As measured, unstrained PbF2 (cubic, Fm-3m) has a static permittivity of 29.3. With DFT (PBEsol), we obtain for PbF₂ in Fm3̄m, #225 (+3% (111) biaxial strain) (remark: doubtful) a static dielectric constant ε0 of 42.6. With DFT (PBEsol), we obtain for FePtNi₆ in Cmcm, #63 (-0.75% (010) biaxial strain) a mean density of states in a window of roughly ±0.4 eV centred on EF of 1.164 states/eV per atom, a spin polarization near EF of -51.41 %, a maximum local spin moment of 2.848 μ_B, a strain energy Es of 1.637 meV per atom and an average of the two in-plane principal stresses (tension taken as positive) of -3.241 GPa.